Calculated properties

r2SCAN on HSE06 geometries run on zinc-blende BN, Cu on B's site, charge -1, spin 1/2, about Cs symmetry finished: total net spin on boron atoms = 0.01 electrons, total net spin on copper atoms = 0.52 electrons, total net spin on nitrogen atoms = 0.47 electrons